First-principles data

[LDA] ordered In0.5Al0.5N (space group Pmn21): shear modulus (Hill average) = 83.48 GPa, Young's modulus (Hill average) = 215.6 GPa, Poisson's ratio (Hill average) = 0.291, Vickers hardness (empirical estimate) = 12.61 GPa, longitudinal speed of sound in a polycrystal = 7.082 km/s, transverse speed of sound in a polycrystal = 3.842 km/s
[MACE-MPA-0 (machine-learned potential)] Ge3Sn2SiN8 (space group Pm): shear modulus (Hill average) = 54.90 GPa, Young's modulus (Hill average) = 147.8 GPa, highest zone-centre vibration of the computed cell = 805.0 cm⁻¹, energy of mixing from Ge3Si3N8 and Ge3Sn3N8 in the Pm structure = 2.338 meV/atom
[MACE-MPA-0 (machine-learned potential)] TiWO5 (space group Pmn21): shear modulus (Hill average) = 59.47 GPa, Young's modulus (Hill average) = 157.2 GPa
[MACE-MPA-0+D3(BJ) (machine-learned potential)] In3Al3Sb4As2 (space group Cm): shear modulus (Hill average) = 21.38 GPa, Young's modulus (Hill average) = 56.64 GPa, highest zone-centre vibration of the computed cell = 321.3 cm⁻¹, Poisson's ratio (Hill average) = 0.324, Vickers hardness (empirical estimate) = 3.229 GPa, longitudinal speed of sound in a polycrystal = 4.055 km/s
[MACE-MPA-0 (machine-learned potential)] TiCoNiSi6 (space group P3m1): shear modulus (Hill average) = 61.41 GPa, Young's modulus (Hill average) = 159.9 GPa, elastic constant C11 = 202.4 GPa, elastic constant C12 = 99.79 GPa, elastic constant C13 = 88.43 GPa, elastic constant C33 = 257.4 GPa
[MACE-MPA-0 (machine-learned potential)] Sn2PbGeSi4O16 (space group Cm): shear modulus (Hill average) = 111.1 GPa, Young's modulus (Hill average) = 279.6 GPa, highest zone-centre vibration of the computed cell = 833.0 cm⁻¹, energy of mixing from SnGeSi2O8 and SnPbSi2O8 in the Pm structure = 12.88 meV/atom, Poisson's ratio (Hill average) = 0.259, longitudinal speed of sound in a polycrystal = 7.513 km/s
[MACE-MPA-0 (machine-learned potential)] MgZnSi2O6 (space group R3): shear modulus (Hill average) = 89.50 GPa, Young's modulus (Hill average) = 230.1 GPa, elastic constant C11 = 392.1 GPa, elastic constant C12 = 142.0 GPa, elastic constant C13 = 71.77 GPa, elastic constant C33 = 287.9 GPa
[PET-OMat-S (machine-learned potential)] MgScB4 (space group Immm): shear modulus (Hill average) = 165.4 GPa, Young's modulus (Hill average) = 371.6 GPa, highest zone-centre vibration of the computed cell = 782.0 cm⁻¹, energy of mixing from MgB2 and ScB2 in the P6/mmm structure = 9.824 meV/atom, Poisson's ratio (Hill average) = 0.123, longitudinal speed of sound in a polycrystal = 11.03 km/s